monoclinic Ba2MgO3 [No. 15], (001) facet, d_slab = 12.5 Å / HSE / average nearest-neighbor distance: 2.159 Å / extent of the slab's atomic coordinates along the surface normal: 11.21 Å / shortest interatomic distance: 1.932 Å
monoclinic CuH6N2Br [No. 15], Ge_N defect, sublattice concentration 1/12 / r2SCAN+D3(BJ) / maximum site-projected spin moment: 0.248 Bohr magnetons
L21 MnCo2Al, Bi_Mn defect, sublattice concentration 1/8 / PBEsol+DMFT / largest lasting magnetic moment of any d shell in the paramagnetic regime: 3.345 Bohr magnetons / largest instantaneous d-shell magnetic moment: 3.545 Bohr magnetons
trigonal V2SnO6 [No. 162], (11-20) facet, d_slab = 7.3 Å / SevenNet-l3i5 (machine-learned potential) / γ_surf: 1.01 J/m^2
tetragonal Ba2Au5Ga [No. 107], (100) facet, d_slab = 16.3 Å / HSE (remark: doubtful: it includes the strain energy of another functional's geometry) / γ_surf: 0.58 J/m^2
orthorhombic CeCrS3 [No. 62], (010) facet, d_slab = 7.4 Å / MS0 (remark: doubtful: it includes the strain energy of another functional's geometry) / γ_surf: 0.86 J/m^2
rhombohedral KAsF6 [No. 166], (11-20) facet, d_slab = 3.7 Å / GGA-PBEsol / VBM depth below vacuum: 9.34 eV
tetragonal Zr2Pt2GaBi [No. 122] / GGA-PBEsol / mean atomic volume: 20.9 Å^3/atom
monoclinic ZrSSe [No. 6], Nb_Zr defect (next to 4 S and 2 Se), sublattice concentration 1/8 / HSE06+D3(BJ) / calculated ε(lowest unoccupied) − ε(highest occupied): 0.000 eV
tetragonal SrZn2InGa [No. 107], (100) facet, d_slab = 8.8 Å / HSE / calculated bandgap energy: 0.00 eV
tetragonal Cs2NiCl5 [No. 107] / GGA-PBEsol / elastic tensor component C44: 7.74 GPa / maximum site-projected spin moment: 0.643 Bohr magnetons / Poisson's ratio (Voigt–Reuss–Hill average): 0.282 / vL (polycrystal): 2.458 km/s / S-wave velocity of the polycrystalline material: 1.353 km/s / θD from elastic constants: 142.2 K
rhombohedral Co2AgAl4 [No. 160], Pt_Co defect (3-fold site), sublattice concentration 1/8 / PBEsol+DMFT / largest lasting magnetic moment of any d shell in the paramagnetic regime: 0.521 Bohr magnetons / largest instantaneous d-shell magnetic moment: 1.485 Bohr magnetons
TaAgS2 [P63/mmc], (10-10) surface, 8.5 Å film / HSE / work function φ: 4.31 eV
Sr3Cu4Al2 [C2/m], (110) surface, 16.0 Å film / optB88-vdW (remark: doubtful: it includes the strain energy of another functional's geometry) / γ_surf: 1.12 J/m^2
Ba2MnWO6 [I4/mmm], Ta substituting for W, 1 in 4 / GGA-PBEsol (remark: not the ground state) / total magnetization of the cell: 19 Bohr magnetons / maximum site-projected spin moment: 3.981 Bohr magnetons
Hf2ZrNbN4 [P-6m2], (11-20) surface, 6.2 Å film / r²SCAN (remark: doubtful: the average over energy may be far from the value at the Fermi level itself, and can even change the other way) / average DOS within approximately ±0.2 eV of the Fermi level: 0.366 states/eV per atom
tetragonal WNi3 [No. 139], (100) facet, d_slab = 7.1 Å / HISS+SOC / average DOS within approximately ±0.2 eV of the Fermi level: 0.404 states/eV per atom
orthorhombic Cu2SiS2Se [No. 44], (010) facet, d_slab = 16.5 Å / GGA-PBEsol / EA: 4.23 eV
cubic Co2FeAl [No. 225], Ge_Co defect, sublattice concentration 1/16 / GGA-PBEsol / average DOS within approximately ±0.4 eV of the Fermi level: 0.600 states/eV per atom / DOS spin polarization near EF: -33.47 % / total magnetization of the cell: 39.74 Bohr magnetons / maximum site-projected spin moment: 2.765 Bohr magnetons
tetragonal MgVCo2 [No. 123], (110) facet, d_slab = 8.1 Å / r2SCAN+rVV10 (remark: doubtful) / magnetic moment: 0.25 μ_B/atom
WRuCu2Al6 [Amm2], (010) surface, 8.5 Å film / HISS+SOC / average DOS within approximately ±0.2 eV of the Fermi level: 0.266 states/eV per atom
rhombohedral HfZr3S8 [No. 166], sheet, 1-layer-thick film / r2SCAN+D3(BJ) / heat of formation: -1.79 eV per atom
RbKSn2Bi2 [P3m1], neutral H interstitial, 24-atom cell / r²SCAN / maximum displacement of a host atom from its unrelaxed position: 0.593 Å
trigonal Pt2In3 [No. 164], (0001) facet, d_slab = 16.6 Å / v2-sregTM (remark: doubtful) / work function φ: 4.14 eV
ZrOTe [P4/nmm], sheet, 1 layer / HISS+SOC / EA: 4.18 eV
orthorhombic CoPd2 [No. 71], (001) facet, d_slab = 8.1 Å / PBEsol+SOC / average DOS within approximately ±0.2 eV of the Fermi level: 1.194 states/eV per atom / maximum site-projected spin moment: 2.057 Bohr magnetons / maximum absolute site-resolved orbital moment m_orb: 0.090 Bohr magnetons
tetragonal SrLa4Ag5 [No. 123] / PET-MAD-S 1.6 (machine-learned potential) / shear modulus (VRH average): 11.28 GPa / VRH Young's modulus: 31.28 GPa / elastic tensor component C11: 53.43 GPa / elastic tensor component C12: 41.35 GPa / elastic tensor component C13: 41.80 GPa / elastic tensor component C33: 56.94 GPa
ZrTaSi, (001) film, about 7 Å thick (on the ordered crystal's own axes), with Ti for the outermost Zr / HSE / average DOS within approximately ±0.2 eV of the Fermi level: 0.567 states/eV per atom
hexagonal ZrFe6Ge6 [No. 191], V_Ge^{0} defect (site 2 of 3), 39-atom host supercell / GGA-PBEsol (remark: not the ground state) / mean radial displacement of the defect's first coordination shell (positive outward): 0.001 Å / maximum displacement of a host atom from its unrelaxed position: 0.115 Å
Sr2ZnAl3 [Cm], (010) surface, 9.4 Å film / GGA-PBEsol / work function φ: 3.43 eV
orthorhombic RaPdO2 [No. 63] / HSE / a: 5.987 Å / lattice parameter b: 9.340 Å / c-axis lattice parameter: 5.344 Å
monoclinic In8Te2Se3S3 [No. 6], Ge_In defect (site 3 of 8), sublattice concentration 1/16 / DFT-LDA (remark: doubtful) / total magnetization of the cell: 0.493 Bohr magnetons / maximum site-projected spin moment: 0.079 Bohr magnetons